First-principles data

We ran r2SCAN+rVV10 on a freestanding (001)-oriented brookite (Pbca) TiO2 film 6 cation layers thick (indices for (a, b, c) = (9.2, 5.4, 5.1) Å, 1 H2O(ads) per 50 Å² on each side) (remark: not checked against measurements) and found that its surface stress along the cell's 5.44 Å edge (positive if tensile) is 1.73 N/m, its surface stress perpendicular to the cell's 5.44 Å edge (positive if tensile) is 0.42 N/m and its magnitude of the shear surface stress along the cell's 5.44 Å edge is 0.02 N/m.